Computed values

4H-SiC (space group P63mc), Si on C's site next to a vacancy of C, 4H polytype, charge +1, spin 1/2, on the quasi-cubic site of C and the quasi-cubic site of C, about C1 symmetry, nucleus: C with 4 Si at 1.84 to 1.91 Å, 1.84 Å from the atom with the most spin / r²SCAN on HSE06 geometries / ∫(ρ↑ − ρ↓) dV over the atom's Voronoi cell 0.035 electrons
diamond cubic Si (space group Fd-3m), B on Si's site next to interstitial Mn, charge 0, spin 2, about Cs symmetry, nucleus: Si with 4 Si at 2.35 to 2.42 Å and 1 Mn at 2.81 Å, 2.81 Å from the atom with the most spin, mean of 2 alike / DD-PBE0 on HSE06 geometries / ∫(ρ↑ − ρ↓) dV over the atom's Voronoi cell -0.002 electrons
monoclinic HfO2, W_Hf defect, charge -1, spin 3/2, about C1 symmetry, nucleus: Hf with 7 O at 2.05 to 2.26 Å, 3.37 Å from the atom with the most spin / r²SCAN on HSE06 geometries / ∫(ρ↑ − ρ↓) dV over the atom's Voronoi cell 0.008 electrons
β-Si3N4, Zn_Si defect, charge -1, spin 1/2, about Cs symmetry, nucleus: Si with 4 N at 1.72 to 1.74 Å, 1.74 Å from the atom with the most spin, mean of 2 alike / r²SCAN on HSE06 geometries / ∫(ρ↑ − ρ↓) dV over the atom's Voronoi cell 0.002 electrons